First-principles data

Task: estimate the AM05 result for InAl₃Sb₄ (P3m1, trigonal).
Answer: calculated smallest direct gap 0.594 eV